Simulation summary

(0001)-oriented wurtzite Al0.67Sc0.33N between short-circuited titanium-terminated TiN(111) electrodes, 8 cation planes thick, ordered alloy with zigzag chains of the rarer cation, rock-salt TiN strained to fit the film, single domain, with Mg in place of all the outermost cations at its top interface, polarized toward the top interface
functional: r²SCAN+rVV10
remark: not checked against measurements; the electrode is strained by up to 5.6%; an interface reacted
normalized out-of-plane polarization P/P_bulk in the middle of the film: 103 %